Computed values

1. phosphorus dioxide fluoride (P21, monoclinic): r2SCAN+rVV10 mean atomic volume 12 Å³/atom
2. Sr3RuO5 (P4/mbm): hybrid DFT (HSE06) mean atomic volume 15 Å³/atom
3. CsCuFe2Se4 (Pma2): DFT (r2SCAN) mean atomic volume 30 Å³/atom
4. CaCuSnS2 (P21/m, monoclinic): DFT (r2SCAN) mean atomic volume 22 Å³/atom
5. FeRh2Al3 (P4/mmm, tetragonal): DFT (r2SCAN) mean atomic volume 13 Å³/atom
6. AgInO(AsO4) (Pnma, orthorhombic): r2SCAN+rVV10 mean atomic volume 14 Å³/atom
7. Li4AsN3 (Ibca): DFT (r2SCAN) mean atomic volume 9 Å³/atom
8. HfSn3 (P2/m, monoclinic): DFT (r2SCAN) mean atomic volume 26 Å³/atom
9. Au2MoO4(CO2) (I-4c2, tetragonal): r2SCAN+rVV10 mean atomic volume 16 Å³/atom
10. Ga3VO6 (C2/c, monoclinic): r2SCAN+U mean atomic volume 11 Å³/atom
11. Sr2ZnI6 (Pc): DFT (r2SCAN) mean atomic volume 46 Å³/atom
12. ScIrH3 (P-3m1): DFT (r2SCAN) mean atomic volume 10 Å³/atom